Simulation summary

compound & space group & system & method & result \\
\hline
Cu₃AsS₄ & P4̄3m & Pd atom occupying a Cu lattice site (Pd_{Cu}), 16.7% Pd & PBEsol+DMFT & largest lasting magnetic moment of any d shell in the paramagnetic regime 0.213 μB; max. instantaneous d moment 0.832 μB \\
(101̄0) Rb₂NaIrBr₆ surface & P3̄m1 & 6.4 Å film & r²SCAN+SOC & surface energy γ 0.1 J m⁻² \\